{"compound": "monoclinic ordered GeS0.5Te0.5", "space_group": "Cm", "system": "at 8 GPa", "method": "PBE", "remark": "doubtful: the gap is so narrow that the bands may be crossed or inverted", "theoretical bandgap energy [eV]": 0.13}
{"compound": "SnPS3", "system": "two-dimensional crystal", "method": "optB86b-vdW", "theoretical minimum direct energy gap [eV]": 1.737}
{"compound": "trigonal ScAl3O6", "space_group": "P-3m1", "system": "-3% biaxial strain in the (0001) plane", "method": "rigid-ion Morse (force field)", "E_strain [meV/atom]": 24.54, "direction-averaged in-plane stress σ_ip (positive for tension) [GPa]": -14.55}
{"compound": "orthorhombic Pt5NiSi3", "space_group": "Amm2", "method": "PBEsol", "ΔE_f [eV atom⁻¹]": -0.65}